Computed values

* ordered Ga₀.₂₅Al₀.₇₅N (space group P3m1), (112̄0)-oriented surface, slab thickness = 4.7 Å: GGA-PBEsol EA 3.65 eV
* WSeTe, neutral Se-on-Te antisite in a sheet, 36 atoms/cell: GGA-PBEsol (remark: doubtful) EA 3.49 eV
* MgGeN₂ (space group P3m1), (112̄0)-oriented surface, slab thickness = 9.6 Å: GGA-PBEsol EA 4.01 eV
* ordered TiSe₀.₅S₁.₅, 2D slab: GGA-PBE EA 5.83 eV
* HT-clinoenstatite MgSiO₃, (001)-oriented surface, slab thickness = 9.9 Å: GGA-PBE EA 3.17 eV
* ordered Cd₀.₅Mg₀.₅S₀.₅Te₀.₅ (space group P3m1), (112̄0)-oriented surface, slab thickness = 6.5 Å: PBE+D3 EA 3.37 eV
* ordered Ga₀.₈Al₀.₂P₀.₂As₀.₈ (space group I4̄m2), (100)-oriented surface, slab thickness = 8.0 Å: HSE EA 3.81 eV
* BiSbTeSe2, sheet: GGA-PBEsol (remark: doubtful) EA 5.08 eV